| Formula | Space group | Theory | Result |
|---|---|---|---|
| NbNi₄Zn₃ | R3̄m | DFT-r2SCAN | ε2^inter(3 eV) 16; ε2^inter(5 eV) 7.8 |
| HfTaAs | Pnma | DFT-r2SCAN | ε2^inter(0.5 eV) 68; ε2^inter(0.75 eV) 41; ε2^inter(1 eV) 31; ε2^inter(1.25 eV) 27; ε2^inter(1.5 eV) 24; ε2^inter(2 eV) 23 |
| MgPtGa | P6₃/mmc | DFT-r2SCAN | ε2^inter(3 eV) 9.0; ε2^inter(5 eV) 5.0 |
| Cu5Au4 | P-1 | DFT-r2SCAN | ε2^inter(3 eV) 7.2; ε2^inter(5 eV) 4.9 |
| CaCoZnP | P4/nmm | DFT-r2SCAN | ε2^inter(0.5 eV) 54; ε2^inter(0.75 eV) 52; ε2^inter(1 eV) 39; ε2^inter(1.25 eV) 22; ε2^inter(1.5 eV) 13; ε2^inter(2 eV) 9.2 |
| Y₂InP | R3̄m | r2SCAN+rVV10 | ε2^inter(0.5 eV) 10; ε2^inter(0.75 eV) 11; ε2^inter(1 eV) 14; ε2^inter(1.25 eV) 15; ε2^inter(1.5 eV) 12; ε2^inter(2 eV) 13 |
| Sc3RhZn8 | R3m | DFT-r2SCAN | ε2^inter(3 eV) 14; ε2^inter(5 eV) 11 |
| LaPd₂SnSb | P4/nmm | DFT-r2SCAN | ε2^inter(0.5 eV) 50; ε2^inter(0.75 eV) 31; ε2^inter(1 eV) 21; ε2^inter(1.25 eV) 14; ε2^inter(1.5 eV) 13; ε2^inter(2 eV) 15 |
| LaNiCuZn2 | Imm2 | DFT-r2SCAN | ε2^inter(0.5 eV) 102; ε2^inter(0.75 eV) 85; ε2^inter(1 eV) 50; ε2^inter(1.25 eV) 26; ε2^inter(1.5 eV) 21; ε2^inter(2 eV) 16 |
| Ca₂Ni₄PdAs₃ | P4̄m2 | DFT-r2SCAN | ε2^inter(3 eV) 7.5; ε2^inter(5 eV) 6.8 |
| TiRh₅Zn₂ | I4/mmm | DFT-r2SCAN | ε2^inter(0.5 eV) 72; ε2^inter(0.75 eV) 69; ε2^inter(1 eV) 57; ε2^inter(1.25 eV) 59; ε2^inter(1.5 eV) 45; ε2^inter(2 eV) 39 |
| Zr₃Cu₂Zn | P4/mmm | DFT-r2SCAN | ε2^inter(3 eV) 12; ε2^inter(5 eV) 9.3 |
| SrAuGe | P6₃/mmc | DFT-r2SCAN | ε2^inter(0.5 eV) 6.9; ε2^inter(0.75 eV) 2.6; ε2^inter(1 eV) 3.2; ε2^inter(1.25 eV) 13; ε2^inter(1.5 eV) 25; ε2^inter(2 eV) 12 |
| Mg3Au4Al2 | C2/m | DFT-r2SCAN | ε2^inter(0.5 eV) 85; ε2^inter(0.75 eV) 59; ε2^inter(1 eV) 43; ε2^inter(1.25 eV) 28; ε2^inter(1.5 eV) 20; ε2^inter(2 eV) 14 |
| VCrMnAl | F4̄3m | DFT-r2SCAN | ε2^inter(3 eV) 18; ε2^inter(5 eV) 8.4 |
| YRh₂Al₉ | I4₁/amd | DFT-r2SCAN | ε2^inter(3 eV) 16; ε2^inter(5 eV) 10 |
| Ca3Cu7Ag2 | R-3m | DFT-r2SCAN | ε2^inter(0.5 eV) 125; ε2^inter(0.75 eV) 70; ε2^inter(1 eV) 33; ε2^inter(1.25 eV) 21; ε2^inter(1.5 eV) 12; ε2^inter(2 eV) 6.3 |
| CaScTaIr₂ | I4̄m2 | DFT-r2SCAN | ε2^inter(0.5 eV) 63; ε2^inter(0.75 eV) 32; ε2^inter(1 eV) 26; ε2^inter(1.25 eV) 18; ε2^inter(1.5 eV) 17; ε2^inter(2 eV) 14 |
| Hg₂SnSiAs₄ | I4̄ | r2SCAN+rVV10 | ε2^inter(0.5 eV) 3.3; ε2^inter(0.75 eV) 3.5; ε2^inter(1 eV) 4.1; ε2^inter(1.25 eV) 6.6; ε2^inter(1.5 eV) 14; ε2^inter(2 eV) 15 |
| Sc₂CrAuC | P4/mmm | DFT-r2SCAN | ε2^inter(3 eV) 10; ε2^inter(5 eV) 9.1 |
| Ir2B3 | C2/m | DFT-r2SCAN | ε2^inter(3 eV) 14; ε2^inter(5 eV) 11 |
| Pd2InAl | P21 | DFT-r2SCAN | ε2^inter(0.5 eV) 36; ε2^inter(0.75 eV) 51; ε2^inter(1 eV) 27; ε2^inter(1.25 eV) 27; ε2^inter(1.5 eV) 27; ε2^inter(2 eV) 18 |
| Mg₃Ni₂In | Fd3̄m | DFT-r2SCAN | ε2^inter(0.5 eV) 64; ε2^inter(0.75 eV) 27; ε2^inter(1 eV) 28; ε2^inter(1.25 eV) 31; ε2^inter(1.5 eV) 38; ε2^inter(2 eV) 24 |
| Pd₇Bi | Fm3̄m | DFT-r2SCAN | ε2^inter(0.5 eV) 95; ε2^inter(0.75 eV) 67; ε2^inter(1 eV) 57; ε2^inter(1.25 eV) 46; ε2^inter(1.5 eV) 36; ε2^inter(2 eV) 23 |